Calculations on Sc at the Au position (ScAu) in TiAu2 (No. 139) (1 in 18) with DFT (PBEsol) yield a ΔE_sub of 0.9 eV.
With DFT (r2SCAN), we obtain for Cu at the Ta position (CuTa) in alpha-Ta2C (1 in 18) a ΔE_sub of 3.3 eV.
Calculations on V substituting for Ta in ZrTaS2Te2 (P3m1) (1 in 4) with BEEF-vdW (remark: doubtful: it includes the strain energy of another functional's geometry) yield a ΔE_sub of -0.3 eV.
With mBEEF, we obtain for Pd at the Cu position (PdCu) (site 1 of 2) in enargite-type Cu3PS4 (1 in 12) (remark: doubtful: it includes the strain energy of another functional's geometry) a ΔE_sub of 0.8 eV.
Calculations on Zr at the Sc position (ZrSc) in BaScAu (No. 129) (1 in 8) with DFT (r2SCAN) yield a ΔE_sub of 0.5 eV.
Calculations on Lu substituting for Ti in MoSi2-type Ti2Pd (I4/mmm) (1 in 18) with r²SCAN+SOC (remark: doubtful: it includes the strain energy of another functional's geometry) yield a ΔE_sub of 0.5 eV.
Calculations on Ge at the Ga position (GeGa) (next to 5 Ga) in CePdGa6 (No. 123) (1 in 24) with DFT (r2SCAN) (remark: doubtful) yield a ΔE_sub of -0.4 eV.
Calculations on Ni substituting for Cu in HfPt6Cu (P4/mmm) (1 in 4) with DFT (r2SCAN) yield a ΔE_sub of 0.2 eV.
With DFT (PBEsol), we obtain for Bi at the Sn position (BiSn) (7-fold site) in Ru3Sn7 (No. 229) (1 in 28) a ΔE_sub of 0.3 eV.
With DFT-LDA, we obtain for Si at the Se position (SiSe) in stannite Cu2ZnSnSe4 (1 in 16) (remark: doubtful: it includes the strain energy of another functional's geometry) a ΔE_sub of 2.1 eV.
With r²SCAN+D3(BJ)-ATM, we obtain for Sn at the Ga position (SnGa) (14-fold site) in ScRuGa3 (No. 221) (1 in 18) a ΔE_sub of 0.0 eV.
Calculations on Te substituting for Bi (site 1 of 2) in BiS2 (C2/m) (1 in 12) with r²SCAN+rVV10 (remark: doubtful: it includes the strain energy of another functional's geometry) yield a ΔE_sub of 2.0 eV.
With hybrid DFT (HSE06), we obtain for P at the Si position (PSi) (site 10 of 10) in SnSi10C (No. 6) (1 in 40) (remark: doubtful: it includes the strain energy of another functional's geometry) a ΔE_sub of -0.3 eV.
With DFT (PBEsol), we obtain for Ge substituting for Nb in NbTe4 (C2/c) (1 in 6) (remark: doubtful) a ΔE_sub of 2.6 eV.
Calculations on Sn at the C position (SnC) in Si3CGe2 (No. 20) (1 in 4) with r²SCAN+rVV10 yield a ΔE_sub of 1.5 eV.
Calculations on F at the O position (F_O) (site 2 of 2) in Mg5VO6 (No. 12) (1 in 18) with hybrid DFT (HSE06) yield a ΔE_sub of 2.7 eV.
With r²SCAN+SOC, we obtain for Ag at the Pt position (AgPt) (next to 1 Au, 10 Pt and 1 Sn) in Pt4AuSn (No. 11) (1 in 16) (remark: doubtful: it includes the strain energy of another functional's geometry) a ΔE_sub of 0.0 eV.
With DFT (PBEsol), we obtain for Mn at the Pd position (MnPd) in TaPd2 (No. 71) (1 in 18) a ΔE_sub of 1.4 eV.
Calculations on Ru at the Os position (RuOs) (site 2 of 2) in OsSi2 (No. 64) (1 in 8) with hybrid DFT (HSE06) (remark: doubtful: it includes the strain energy of another functional's geometry) yield a ΔE_sub of -0.3 eV.
Calculations on Ti substituting for Al (site 9 of 9) in InAl9Sb10 (P1) (1 in 18) with DFT (r2SCAN) yield a ΔE_sub of 0.9 eV.
Calculations on Zn at the Ga position (ZnGa) in YRhGa (No. 62) (1 in 8) with DFT (r2SCAN) yield a ΔE_sub of 0.6 eV.
Calculations on Se at the Sn position (SeSn) in ilmenite-type ZnSnO3 (No. 148) (1 in 8) with r²SCAN+rVV10 yield a ΔE_sub of 4.7 eV.
With DFT (r2SCAN), we obtain for Zn at the Co position (ZnCo) in Fe2CoPd9 (No. 123) (1 in 4) a ΔE_sub of -1.5 eV.
With DFT (PBEsol), we obtain for Ni at the Cu position (NiCu) in Au5CuBi (No. 123) (1 in 4) a ΔE_sub of 0.4 eV.